Computed values

crystal, space group, method, nearest neighbours (Ti–Ga) [Å], nearest neighbours (Ti–Ti) [Å]
GaTi₃, I4/mmm, r2SCAN meta-GGA, 2.76, 2.76